First-principles data

MgPb2S2Se (space group P3m1, no. 156) / PBE / volume per atom 25.0 Å3/atom
VSi5C6 (space group P-4m2, no. 115), P = 7.5 GPa / PBE / volume per atom 10.4 Å3/atom
NbW3S8 (space group P-6m2, no. 187) / PBE+D3(BJ) / volume per atom 17.7 Å3/atom
TaWRu2Co2 (space group Imm2) / PET-OMat-S (machine-learned potential) / volume per atom 13.8 Å3/atom